When AgSbTe$_2$ (Cmmm) is calculated with DFT (LDA), the N(E) within ~0.2 eV of E$_F$ is 0.415 states/eV per atom and the average Fermi velocity is 8.015 10⁵ m/s.
We ran r2SCAN+rVV10 on Nb6FeSb2 (P-62m) and found that its N(E) within ~0.2 eV of E$_F$ is 0.655 states/eV per atom.
When Fe$_4$GaOs$_2$Sn (Amm2) (biaxial ε$_∥$ = -2.4%, (010) plane) is calculated with DFT-PBEsol, the N(E) within ~0.2 eV of E$_F$ is 0.954 states/eV per atom, the spin polarization P close to the Fermi level is -25.50 %, the highest spin moment of any atom is 2.112 Bohr magnetons, the E$_{strain}$ is 15.47 meV/atom and the mean in-plane stress (negative in compression) is -7.468 GPa.
When Ga$_4$S$_4$SeTe (C2/m) (3 GPa) is calculated with rev-vdW-DF2, the N(E) within ~0.2 eV of E$_F$ is 0.411 states/eV per atom.
We ran r2SCAN-L on Al$_3$Ca$_4$Rh (Pmm2) and found that its N(E) within ~0.2 eV of E$_F$ is 0.620 states/eV per atom.
We ran WC on Hf$_3$NV (Pm-3m) (at the lattice parameters of Hf$_3$TaN) and found that its N(E) within ~0.2 eV of E$_F$ is 0.804 states/eV per atom and its highest spin moment of any atom is 0.000 Bohr magnetons.
We ran DFT-r2SCAN on AuGa$_6$La (P4/mmm) (biaxial ε$_∥$ = -3%, (001) plane) and found that its N(E) within ~0.2 eV of E$_F$ is 0.248 states/eV per atom, its E$_{strain}$ is 13.95 meV/atom and its mean in-plane stress (negative in compression) is -3.451 GPa.
We ran DFT-PBEsol on NiPt$_2$Sn (P4/mmm) and found that its N(E) within ~0.2 eV of E$_F$ is 0.398 states/eV per atom, its average Fermi velocity is 2.352 10⁵ m/s, its modulus of rigidity (Hill average) is 81.38 GPa, its E$_{VRH}$ is 217.0 GPa, its single-crystal elastic constant C11 is 304.7 GPa and its single-crystal elastic constant C12 is 178.4 GPa.